Calculations on ordered Ta0.5Nb0.5C in P3m1, no. 156 (at the lattice parameters of TaNbN2) with GGA-PBE yield a density of states within about 0.4 eV of the Fermi energy of 0.661 states/eV per atom. Calculations on AgNi4In in P-6m2, no. 187 (at the lattice parameters of AgCu4In) with GGA-PBE (remark: doubtful) yield a density of states within about 0.2 eV of the Fermi energy of 0.960 states/eV per atom. Calculations on ordered In0.5Al0.5P in P3m1, no. 156 with GGA-PBEsol yield an average volume per atom of 22.8 Å³/atom. Calculations on In2MnSnTe4 in I-42m, no. 121 (biaxially strained by -1.6% in the (001) plane) with LDA yield a largest on-site spin moment of 3.949 μB. Calculations on LuGaO3 in P63/mmc, no. 194 (biaxially strained by -0.8% in the (11-20) plane) with GGA-PBE yield a mean in-plane normal stress in the tension-positive convention of -2.110 GPa. Calculations on C14 YOs2 (biaxially strained by -4.5% in the (0001) plane) with GGA-PBEsol yield an average volume per atom of 16.6 Å³/atom. Calculations on CaAgOF in P4/nmm with SevenNet-0 (machine-learned potential) yield a ΔHf of -1.95 eV/atom. With PET-OMat-S (machine-learned potential), we obtain for K3Au3Sb2 in R-3m, no. 166 (-0.75% uniaxial deformation along [0001]) a lowest ω_opt(Γ) (< 0 if imaginary) of 25.79 cm^-1. With MEAM (force field), we obtain for MnFe2 in P-3m1, no. 164 an average volume per atom of 11.9 Å³/atom. With MACE-MPA-0+D3(BJ) (machine-learned potential), we obtain for Zn3SO2 in Cmc21 a ΔHf of -1.30 eV/atom. Calculations on RbCaInP2 in P-4m2, no. 115 with GGA-PBEsol yield a lattice parameter along the a axis of 4.621 Å, a c lattice constant of 7.791 Å, a theoretical density of 3.018 g/cc, a nearest-neighbor distance averaged over all atoms of 2.855 Å, a shortest P nearest-neighbour distance of 2.727 Å and a distance from phosphorus to the furthest atom in its first coordination sphere of 2.727 Å. Calculations on Ni3Pd3Sn2 in Pmm2, no. 25 with GGA-PBEsol yield an average volume per atom of 14.2 Å³/atom.